Computed values

Q: What does r2SCAN+rVV10 give for Fe6/Ta(110) (energetically best arrangement flat on the substrate)?
A: The shortest Fe-Fe internuclear distance in the cluster is 2.53 Å, the distance to the nearest surface Ta atom is 2.42 Å, the total Bader charge of the cluster is -1.65 e, the μ$_{spin}$(cluster), Hirshfeld is 16.8 Bohr magnetons and the E$_{adh}$, frozen free-cluster reference (positive = bound) is 17.38 eV.

Q: What does r2SCAN+rVV10 give for Fe_2 on β-Si$_3$N$_4$(10-10) (4.5 NH$_2$ nm⁻² and 4.5 NH nm⁻²) (lowest-energy 3D or upright configuration) (remark: may include a change of the surface itself; an atom lies within the surface)?
A: The shortest Fe-Fe internuclear distance in the cluster is 2.07 Å, the distance to the nearest surface N atom is 2.12 Å, the total Bader charge of the cluster is 0.02 e, the μ$_{spin}$(cluster), Hirshfeld is 6.1 Bohr magnetons and the E$_{adh}$, frozen free-cluster reference (positive = bound) is 1.75 eV.

Task: estimate the r2SCAN+rVV10 result for Fe_5 on monolayer h-BN (lowest-energy 3D or upright configuration).
Answer: shortest Fe-Fe internuclear distance in the cluster 2.28 Å, distance to the nearest surface N atom 2.10 Å, total Bader charge of the cluster 0.28 e, μ$_{spin}$(cluster), Hirshfeld 15.9 Bohr magnetons and E$_{adh}$, frozen free-cluster reference (positive = bound) 1.02 eV

Task: estimate the r2SCAN+rVV10 result for the AlN(10-10)-supported Fe_4 cluster (bare support) (lowest-energy 3D or upright configuration).
Answer: shortest Fe-Fe internuclear distance in the cluster 2.31 Å, distance to the nearest surface N atom 1.94 Å, total Bader charge of the cluster -0.02 e, μ$_{spin}$(cluster), Hirshfeld 12.1 Bohr magnetons and E$_{adh}$, frozen free-cluster reference (positive = bound) 5.43 eV

Task: estimate the r2SCAN+rVV10 result for Fe_2/(2×1)-O/Mo(110) (θ_O = 0.5 ML, O at 3-fold hollow sites) (lowest-energy isomer located, incl. any surface reaction) (remark: it reacts with the surface, and a lower structure may well be missing).
Answer: shortest Fe-Fe internuclear distance in the cluster 2.56 Å, distance to the nearest surface O atom 1.73 Å, total Bader charge of the cluster 1.58 e, μ$_{spin}$(cluster), Hirshfeld 0.2 Bohr magnetons and E$_{adh}$, frozen free-cluster reference (positive = bound) 5.73 eV